Calculated properties

1. AgCu₅Al₂ in Amm2: SevenNet-l3i5 (machine-learned potential) lowest ω_opt(Γ) (< 0 if imaginary) 67.60 cm-1
2. zinc-blende GaAs, biaxial ε_∥ = -1.6%, (001) plane: PET-OMat-S (machine-learned potential) lowest ω_opt(Γ) (< 0 if imaginary) 256.9 cm-1
3. WSe₃ in P-1: DFT (PBEsol) lowest ω_opt(Γ) (< 0 if imaginary) 34.76 cm-1
4. MnSnBi in Fmmm: MACE-MPA-0 (machine-learned potential) lowest ω_opt(Γ) (< 0 if imaginary) 63.42 cm-1
5. Cu₅CoSn₂ in Pmm2: MACE-MPA-0 (machine-learned potential) lowest ω_opt(Γ) (< 0 if imaginary) 79.68 cm-1
6. KBiHf2O6 in Pmm2: MACE-MPA-0 (machine-learned potential) lowest ω_opt(Γ) (< 0 if imaginary) -37.42 cm-1
7. Zn₄SnSiO₈ in I-4, biaxial ε_∥ = -0.5%, (110) plane: DFT (PBEsol) lowest ω_opt(Γ) (< 0 if imaginary) 76.97 cm-1
8. CoMoSi2 in P4/mmm: PET-OMat-S (machine-learned potential) lowest ω_opt(Γ) (< 0 if imaginary) 91.12 cm-1
9. GaAlSb₂ in R3m, +2% equibiaxial strain in (0001), other strain components zero: DFT-LDA lowest ω_opt(Γ) (< 0 if imaginary) 48.37 cm-1
10. ZnSiN₂ in R3m, biaxial ε_∥ = +1.2%, (0001) plane: PET-OMat-S+D3(BJ) (machine-learned potential) lowest ω_opt(Γ) (< 0 if imaginary) 173.6 cm-1
11. LaFeLu₂O₆ in Amm2: CHGNet 0.3.0 (machine-learned potential) lowest ω_opt(Γ) (< 0 if imaginary) 65.11 cm-1
12. Sc₅InAlN₇ in Cm: PET-OMat-S (machine-learned potential) lowest ω_opt(Γ) (< 0 if imaginary) 127.0 cm-1
13. zinc-blende ZnS in F-43m, -1.5% biaxial strain in the (001) plane: BLYP lowest ω_opt(Γ) (< 0 if imaginary) 245.7 cm-1
14. NiAs-type RhBi in P6₃/mmc: DFT (PBE) lowest ω_opt(Γ) (< 0 if imaginary) 95.66 cm-1
15. Cd3HgS4 in P3m1, on the lattice of Cd3HgSe4: PET-OMAD-S (machine-learned potential) lowest ω_opt(Γ) (< 0 if imaginary) 28.78 cm-1
16. Li₂SnF₆ in P-31m, uniaxially strained by +1% along [11-20]: DFT (PBE) lowest ω_opt(Γ) (< 0 if imaginary) 165.1 cm-1, ⟨ε_∞⟩ 2.244, direction-averaged n(0) 1.498
17. VMoC2 in R-3m: PET-OMat-S (machine-learned potential) lowest ω_opt(Γ) (< 0 if imaginary) -61.35 cm-1
18. Li₂TeO₃ in Cc: MACE-MPA-0 (machine-learned potential) lowest ω_opt(Γ) (< 0 if imaginary) 58.83 cm-1
19. Ca2TiSnO6 in P4/mmm: SevenNet-0 (machine-learned potential) lowest ω_opt(Γ) (< 0 if imaginary) -172.5 cm-1
20. Cd2Zn3Se3Te2 in R3m: Stillinger-Weber (force field) lowest ω_opt(Γ) (< 0 if imaginary) 34.36 cm-1
21. GeSn₅N₈ in Pm: DFT (PBE) lowest ω_opt(Γ) (< 0 if imaginary) 18.19 cm-1
22. MgZnO₂ in R3m, biaxial ε_∥ = -1.2%, (0001) plane: r2SCAN meta-GGA lowest ω_opt(Γ) (< 0 if imaginary) 116.1 cm-1, ⟨ε_∞⟩ 3.456, direction-averaged n(0) 1.859, optical anisotropy Δn (n_e − n_o) -0.022
23. Sr2NbSnO6 in P4/mmm: SevenNet-0 (machine-learned potential) lowest ω_opt(Γ) (< 0 if imaginary) 36.68 cm-1
24. Cs₂PdCl₄ in P4/mmm, constrained to the Tl₂PdCl₄ lattice: DFT (PBE) lowest ω_opt(Γ) (< 0 if imaginary) 65.44 cm-1